First-principles data

cubic indium antimonide in F-43m, cleavage on the (111) plane, stepped fracture surface, in-plane cell vectors of 9.27 and 9.27 Å at 60° to each other | r2SCAN+rVV10 on r2SCAN geometries (remark: not checked against measurements; may depend on the slab's thickness) | Griffith work of fracture after relaxation (both fracture surfaces together, lowest-energy structure identified by r2SCAN) 1.241 J m-2
substitutional Y on the Ta site in amorphous Ta50N32O18, averaged over the different sites | PBEsol on r2SCAN geometries (remark: not checked against measurements; a learned potential made the glass; sites were chosen for an easy hop of the host's atom) | energy barrier for hopping into an adjacent Ta vacancy 0.49 eV
bare Ru(10-10), etch step O2(g) → 2 O (each on 2 Ru) (O2 breaking its O-O bond), 0.92 nm² cell | r2SCAN+rVV10 (remark: not checked against measurements; no saddle was found; r2SCAN+rVV10's magnetism here may be an artefact) | ETS − EIS 0.00 eV
O-vacancy defect close to the HfO2-on-GaAs(001) interface (GaAs termination: Ga), 2.3 Å into the amorphous HfO2 from interface 2, the lower cation-terminated (001) face of GaAs against HfO2, at a site bonded to 3 Hf | r²SCAN (remark: one site in one model; one charge is only metastable; the defect moves or rebonds away from this site; not converged with the cell's size; a lower structure may be missing; the same calculation in HSE06 missed its lab check) | +2/0 CTL relative to the GaAs VBM 2.10 eV
gas-phase ligand-exchange reaction Rh(CH3)2Cl + Al(CH3)3 → Rh(CH3)3 + Al(CH3)2Cl | PBE0-D3(BJ)//ωB97X-D3(BJ) (remark: not checked against measurements) | heat of reaction ΔH at 298 K -91.6 kJ/mol
regular O atom (as a self-trapping site) near the interface of amorphous HfO2 on amorphous InGaZn4O7, 2.3 Å into the amorphous InGaZn4O7 from interface 2, at a site bonded to 1 Ga + 1 In + 1 Zn, Fermi level at the VBM of amorphous InGaZn4O7 | HSE (remark: one site in one model; not checked against measurements) | E_f(q = 0) relative to the neutral as-built site 0.00 eV
reaction Co(tmeda)Cl2* → CoCl2* + tmeda* on Si-terminated CoSi2(111) precovered with 8.1 H per nm², 1.49 nm² cell, tmeda: tetramethylethylenediamine | rev-vdW-DF2 (remark: this method missed its lab check on clean surfaces' barriers; the layer has a lower arrangement that the search missed) | transition-state energy referenced to the vapor-phase reactant -1.78 eV
interstitial oxygen at the coincidence interface joining Si-terminated CoSi2(111) and N-terminated WC-type TaN(0001), 0.86 nm² of interface per solute atom, surface cell ratio 7:12, relative rotation 10.9°, residual TaN strain -2.2% / -2.2% | GGA-PBEsol (remark: the same calculation in r2SCAN missed its lab check; an idealized interface, with no sites tried inside the TaN; a lower structure may exist; the clean interface may be only metastable; the fracture surfaces are metastable; a lower, rearranged form isn't counted; the conductor would break within itself first) | Δ(2γ_int) per solute atom in the Rice-Wang model, solute on the TaN fracture surface (negative = embrittling) -0.38 eV
Mn-segregated Ir(111)/wz-AlN(000-1) coincidence interface, N-terminated, 0.77 nm² of interface per solute atom, surface cell ratio 4:3, relative rotation 30°, residual AlN strain 1% / 1% | r²SCAN (remark: this method missed its lab check; an idealized interface, with no sites tried inside the AlN; the fracture surfaces are metastable) | Rice-Wang strengthening energy per solute atom (positive = strengthening, negative = embrittling), solute remaining on the Ir surface -0.21 eV | W_sep(segregated) − W_sep(clean), solute on the Ir free surface -0.04 J m-2
diamond (Fd-3m structure) in which antimony substitutes for 1.56% of the carbon atoms (2.8×10²¹ impurities per cubic centimeter), regularly spaced neutral dopants, constrained to the pristine r2SCAN cell, no SO coupling | TASK on r2SCAN geometries (remark: the same calculation in HSE06 missed its lab check) | calculated energy gap change of the dopant-free host with an equal number of excess electrons in a homogeneous neutralizing background -0.019 eV | electron optical effective mass (undoped host, same electron concentration, jellium background) 0.403 m_0 | unscreened plasma frequency of the undoped host with the same number of electrons in a jellium background 3.08 eV
amorphous In-Ga oxide (In:Ga = 1:2), Ga atom (neighbours O at 1.84, 1.88 and 1.90 Å; H at 1.51 Å; nearest metal In at 2.85 Å; 1.51 Å from the defect) at an O vacancy holding one H (charge -1; as H on metal; the missing O was bonded to 1 In and 2 Ga; nearest metals Ga at 1.7 Å, Ga at 1.9 Å, In at 2.2 Å, In at 3.2 Å and Ga at 3.5 Å) | LAK on r2SCAN geometries (remark: such values missed their lab check; a learned potential made the glass; the structure isn't a minimum in HSE06; metals trap two of the electrons, and in HSE06 such forms are almost never as stable as charge +1) | C_Q (e²qQ/h) of ⁷¹Ga -34.3 MHz | quadrupolar asymmetry parameter ηQ 0.24
hydroxyl-covered anatase TiO2(001) with a terminal OH density of 4.7 × 10¹⁴ cm⁻², N atom (in C8H26N4Zr; bonded to 2 C and Zr; one of 2 alike) of reacted Zr(NMe2)4 (turned into C8H26N4Zr (with H2 from the slab, on O)), θ = 0.78 nm⁻² | HSE06 ΔSCF on r2SCAN+rVV10 geometries (remark: not checked against measurements; the real surface's full reconstruction is left out; other products may be lower) | N 1s core-electron binding energy shift (ΔCEBE) from N attached to 2 C and one Zr in gaseous Zr(N(CH3)2)4 0.31 eV
F/a-HfO2 at 6.7 F atoms nm⁻², F atom (bonded to Hf of the surface; one of 2 alike) of reacted NF3 (split into NO (with O from the slab, with no bond to the surface) and 3 × F (on Hf)), θ = 0.84 nm⁻² | r2SCAN on r2SCAN+rVV10 geometries (remark: one small patch, and a learned potential made the glass; the surface is metastable, as it has a lower form; other products may be lower) | atoms-in-molecules (AIM) charge on F in the ground state -0.69 e | Bader charge on F in the core-hole state, including the charge of the hole 0.01 e | number of electrons gained by the adsorbate on core-hole formation from Bader analysis, which overestimates the charge transfer 0.29 | spread of initial-state F 1s binding-energy shifts over like sites (maximum minus minimum) 0.30 eV
diffusion of F interstitials along the Σ3 (112) symmetric tilt boundary with [1-10] tilt axis in CsCl-type IrAl | r²SCAN (remark: not checked against measurements) | energy change on moving the defect from bulk IrAl to the boundary (negative if energetically favourable) -2.21 eV
ordered Hf0.5Zr0.5O2 in Pc, yttrium-yttrium pair (YZr–YZr), polar orthorhombic phase, Hf and Zr in alternate (001) planes, charge -1, spin 1/2, about C1 symmetry, nucleus: O with 2 Hf at 2.10 to 2.17 Å, 1 O at 2.38 Å and 1 Y at 2.40 Å, with the most spin | r2SCAN on HSE06 geometries (remark: this charge is never the stable one; in a test radical the isotropic part was over 25% off the all-electron value) | a_iso(¹⁷O) -79.1 MHz | axial component of the ¹⁷O hyperfine tensor, (A∥ − A_iso)/2 -92.2 MHz
tetragonal hafnium silicate in I4_1/amd, vacancy-titanium pair (VO–TiHf), charge -1, spin 1/2, about Cs symmetry, nucleus: O with 1 Si at 1.64 Å, 1 Hf at 2.09 Å and 1 Ti at 2.21 Å, 2.21 Å from the atom with the most spin | HSE (remark: the sign means little, as η is near 1) | ¹⁷O CQ -3.34 MHz | electric field gradient asymmetry parameter 0.94
one H atom on free-standing monolayer h-BN with a 21.8° tilt grain boundary of pentagons and heptagons containing B–B bonds, relaxed defect with distinct sides, one designated upper | RPBE-D3(0) on r2SCAN+rVV10 geometries (remark: r2SCAN+rVV10 missed the one such barrier measured; partly strain, at r2SCAN+rVV10's lattice constant) | ΔE from the free atom to the saddle point for through-sheet diffusion 0.19 eV | energy relative to ½ H2 at the transition state for passing through 2.47 eV | penetration TS energy referenced to an adatom on the defect-free sheet 0.24 eV
2H-tungsten diselenide in P6_3/mmc, tantalum-phosphorus pair (TaW–PSe), 2H polytype, at the measured lattice, charge 0, Cs symmetry, local vibrational mode: the 3rd highest of 3, mainly a stretch of Ta-P | RPBE | harmonic frequency 339 cm-1
amorphous InGaZnO4 surface model (OH coverage = 6.9 nm⁻²), band of the Ga-O stretch of OH bonded to Ga (the higher in wavenumber of 2 such; one mode per cell) at the reacting site before the step O-H* + HfCl4 → O-HfCl3* + HCl, 1.2 nm² per periodic cell | rev-vdW-DF2 (remark: one small patch, and a learned potential made the glass) | average length of the bonds undergoing the stretching vibration 1.807 Å
amorphous phase of In-Ga-Zn-O with 1:3:6 cation stoichiometry, Zn atom (bonded to 5 O; 3.57 Å from the defect) at an O vacancy with one H 3.7 Å away (charge -1; as H on metal; the missing O was bonded to 1 Ga and 3 Zn; the metals nearest to the vacant site are Ga at 1.3 Å, Ga at 1.7 Å, Zn at 2.3 Å, Zn at 3.3 Å and Zn at 3.4 Å) | HSE06 on r2SCAN geometries (remark: such values missed their lab check; a learned potential made the glass; metals trap two of the electrons, and in HSE06 such forms are almost never as stable as charge +1) | zinc-67 quadrupolar coupling C_Q -26.2 MHz
(0001) surface of LaF3, ligand transfer F* + AlH(CH3)2 → H* + AlF(CH3)2, which hands H to a top La atom (originally bonded to 9 F), 1.33 nm² slab cell | HSE06-D3(BJ)//r2SCAN+rVV10 (remark: not checked against measurements) | ΔE_ads before reaction (negative if bound) -1.87 eV
transition state of the gas-phase ligand exchange V(N(CH3)2)4 + Si2H6 → VH(N(CH3)2)3 + CH3N(CH3)SiH2SiH3, on the doublet potential energy surface | ωB97X-D3(BJ) | magnitude of ν_imag 89 cm-1 | d(V–Si) of the additional bond between the reactants 2.89 Å | bond order (Mayer) of the additional V···Si bonding interaction between the reactants 0.19 | Hirshfeld charge of the first reactant fragment 0.20 e | α minus β electron population on the first reactant's atoms 0.98
an O vacancy near the interface of amorphous La2O3 on amorphous HfO2, 0.5 Å into the amorphous La2O3 from interface 1, at a site bonded to 1 Hf + 3 La | r²SCAN (remark: one site in one model; one charge is only metastable; the glass itself may hold the carrier; the same calculation in HSE06 missed its lab check) | ε(-1/-2) − E_VBM, a-La2O3 3.85 eV
Zn at the coincidence heterointerface of Rh(111) on Si-terminated 3C-SiC(111), 0.75 nm² of interface per solute atom, surface cell ratio 4:3, relative rotation 30°, residual SiC strain 0.7% / 0.7% | RPBE (remark: the same calculation in r2SCAN missed its lab check; an idealized interface, with no sites tried inside the SiC; the conductor would break within itself first; includes a transfer of charge that parted faces wouldn't have) | Δ(2γ_int) per solute atom in the Rice-Wang model, solute on the SiC fracture surface (negative = embrittling) -0.42 eV